Within LAK on r2SCAN geometries, an In atom (bonded to 5 O at 2.10 to 2.20 Å) in amorphous InGaZnO4 (defect-free, quenched sample 1) (remark: such values missed their lab check, which had only other elements; a learned potential made the glass; the sign means little, as η is near 1) is found to have a C_Q (e²qQ/h) of ¹¹⁵In of -155 MHz.